DFT results

formula	case	theory	remark	result
Si(100)-(2×1), with one H on each dimer atom, carrying the product of Si-H* + MoO2Cl2 → Si-MoO2Cl* + HCl (with one of its O inserted into a bond of the surface)	reaction MoOCl(μ-O)* + H2 → MoHO(μ-O)* + HCl, 1.18 nm² of surface per supercell	HSE06-D3(BJ)//r2SCAN+rVV10	not checked against measurements; a barrierless path may exist; a lower path may exist; a spin crossing wasn't calculated; the precursor's own reaction is doubtful	activation barrier from the adsorbed state 1.36 eV
m-HfO2(-111) with surface hydroxyls present as bridging OH (2.3 nm⁻²) and terminal OH (2.3 nm⁻²)	reaction C3H9OSi* + H* → C3H10OSi at a full inhibitor layer of (dimethylamino)trimethylsilane (bound by SiMe3(NMe2) + H* → SiC3H9* + C2H7N; 3.1 per nm²), 1.31 nm² of surface per supercell	optB88-vdW//r2SCAN+rVV10	r2SCAN+rVV10 missed its lab check on layers' densities and losses; a lower path may exist	activation barrier 0.93 eV
OH-terminated a-WO3 (4.1 OH/nm²) as a model for tungsten native oxide	reaction C4H10O3P* + H2 → BuPO3H2 + H* at a full inhibitor layer of butylphosphonic acid (bound by BuPO3H2 + OH* → PC4H10O3* + H2O; 1.4 per nm²), 1.46 nm² of surface per supercell	HSE06-D3(BJ)//r2SCAN+rVV10	r2SCAN+rVV10 missed its lab check on layers' densities and losses; a lower path may exist; one patch of a glass that a learned potential made	activation barrier from the adsorbed state 2.19 eV; saddle-point energy relative to the isolated reactants 2.10 eV
dried amorphous SiO2 with 1.4 × 10¹⁴ free OH/cm² and strained, exposed surface Si	reaction C6H6N* + H2 → aniline + H* at a full inhibitor layer of aniline (bound by aniline → C6H6N* + H*; 1.4 per nm²), 1.45 nm² of surface per supercell	ωB97M-V//r2SCAN+rVV10	r2SCAN+rVV10 missed its lab check on layers' densities and losses; a higher saddle may lie on the way; a lower path may exist; one patch of a glass that a learned potential made; the slab has a lower form	activation barrier from the adsorbed state 2.46 eV; saddle-point energy relative to the isolated reactants 2.38 eV
bare TiN(100)	reaction C2H5S* → C2H5* + S* at a full inhibitor layer of diethyl disulfide (bound by Et2S2 → 2 C2H5S*; 2.8 per nm²), 1.78 nm² cell	rev-vdW-DF2//r2SCAN+rVV10	r2SCAN+rVV10 missed its lab check on layers' densities and losses; a lower path may exist	activation barrier 1.94 eV
β-Si3N4(0001) covered with Cl (6.0 nm⁻²) and NH (6.0 nm⁻²)	reaction Cl* + Hf(NMe2)4 → NMe2* + HfCl(NMe2)3 (Hf(NMe2)4 = tetrakis(dimethylamido)hafnium), 1.50 nm² of surface per supercell	ωB97M-V//r2SCAN+rVV10	r2SCAN+rVV10 missed its lab check on barriers	activation barrier from the adsorbed state 1.94 eV; saddle-point energy relative to the isolated reactants 1.25 eV
Cu(111) (clean surface)	reaction Ru(acac)3 → Ru(acac)2* + acac* (Ru(acac)3 = tris(acetylacetonato)ruthenium), 1.48 nm² of surface per supercell	r2SCAN+rVV10	this method missed its lab check on barriers; a lower, reacted state exists; the saddle may be that of another motion	activation barrier from the adsorbed state 0.40 eV
Ru(0001) (clean surface)	reaction C2H5S* → C2H4 + SH* at a full inhibitor layer of diethyl sulfide (bound by Et2S → C2H5S* + C2H5*; 2.5 per nm²), 1.57 nm² of surface per supercell	RPBE//r2SCAN+rVV10	r2SCAN+rVV10 missed its lab check on layers' densities and losses; the reference surface relaxed to a lower form	activation barrier 1.30 eV; ΔEr (products adsorbed on the surface) 1.09 eV; energy of reaction to the separated products 0.78 eV; desorption energy of the gaseous by-product -0.31 eV
H-terminated Ge(100)-(2×1), one H per surface dimer atom	reaction Si2H6 → SiH2(SiH3)* + H*, 1.28 nm² of surface per supercell	r2SCAN+rVV10	this method missed its lab check on barriers	activation barrier from the adsorbed state 1.95 eV; saddle-point energy relative to the isolated reactants 1.58 eV
wz-CoO(0001) with 5.7 bridging OH nm⁻², as a model of the native oxide on cobalt	reaction C3H9OSi* + H* → C3H10OSi at a full inhibitor layer of (dimethylamino)trimethylsilane (bound by SiMe3(NMe2) + H* → SiC3H9* + C2H7N; 2.8 per nm²), 1.40 nm² of surface per supercell	HSE06-D3(BJ)//r2SCAN+rVV10	r2SCAN+rVV10 missed its lab check on layers' densities and losses; the saddle may be that of another motion	activation barrier 1.61 eV
hydrogen-passivated Si0.5Ge0.5(100)-(2×1) surface with a single H on every dimer atom	reaction Ge-H* + MoO2Cl2 → Ge-(MoO2Cl2·H)*, 1.22 nm² of surface per supercell	optB88-vdW//r2SCAN+rVV10	r2SCAN+rVV10 missed its lab check on barriers; one random arrangement of the alloy	activation barrier from the adsorbed state 0.89 eV; saddle-point energy relative to the isolated reactants 0.36 eV
W(110) (clean surface)	reaction [C11H26NSi]* + Hf(NMe2)4 → NMe2* + [C11H26NSi]Hf(NMe2)3* (Hf(NMe2)4 = tetrakis(dimethylamido)hafnium) at a full inhibitor layer of (dimethylamino)dimethyl(octyl)silane (bound by SiMe2(nOct)(NMe2) → SiC11H26N* + CH3*; 1.3 per nm²), 1.48 nm² of surface per supercell	rev-vdW-DF2//r2SCAN+rVV10	not checked against measurements; from a constrained structure, not a true saddle; its electronic state is in doubt	activation barrier from the adsorbed state 2.84 eV
bare C54-TiSi2(001)	reaction C4H10O3P* + H2O → BuPO3H2 + OH* at a full inhibitor layer of butylphosphonic acid (bound by BuPO3H2 → PC4H10O3* + H*; 3.8 per nm²), 1.57 nm² cell	r2SCAN+rVV10	this method missed its lab check on layers' densities and losses; includes a rearrangement of the surface; the saddle may be that of another motion; the slab has a lower form	activation barrier from the adsorbed state 0.94 eV
disordered RuO2 layer on Ru(0001), with 3.8 OH per nm² (a model of ruthenium's native oxide)	reaction RuCpEt(CO)2 → Ru(C5H5)(CO)2* + Et* (RuCpEt(CO)2 = dicarbonyl(cyclopentadienyl)(ethyl)ruthenium), 1.57 nm² cell	r2SCAN+rVV10	this method missed its lab check on barriers; one patch of a glass that a learned potential made	activation barrier from the adsorbed state 0.72 eV; saddle-point energy relative to the isolated reactants -0.41 eV
amorphous MoO3 with 4.1 OH per nm² (a model of molybdenum's native oxide), carrying the product of Mo(MeCp)(CO)2(NO) → Mo(MeCp)(CO)(NO)* + CO	reaction Mo(MeCp)(CO)(NO)* + H2 → MoH(CO)(NO)* + MeCpH, 1.46 nm² of surface per supercell	r2SCAN+rVV10	not checked against measurements; a higher saddle may lie on the way; a lower path may exist; a spin crossing wasn't calculated; one patch of a glass that a learned potential made; the precursor's own reaction is doubtful	activation barrier from the adsorbed state 1.68 eV; saddle-point energy relative to the isolated reactants 1.58 eV
Co(0001) (clean surface)	reaction CoCp2 → Co(C5H5)* + C5H5* (CoCp2 = bis(cyclopentadienyl)cobalt) at a full inhibitor layer of acetic acid (bound by AcOH → C2H3O2* + ½ H2; 6.8 per nm²), less one molecule per cell,, 1.47 nm² of surface per supercell	r2SCAN+rVV10	not checked against measurements; a structure isn't fully relaxed; from a constrained structure, not a true saddle; its electronic state is in doubt; the inhibitors move aside, over an unknown barrier	activation barrier from the adsorbed state 3.99 eV